[HISS] F-decorated O vacancy near the interface of amorphous HfO2 on amorphous SiO2, at a depth of 2.0 Å in amorphous HfO2 from interface 1 (remark: one site in one model; shallow levels aren't counted): Fermi-level-independent charge state in the band gap of amorphous HfO2 = 1 e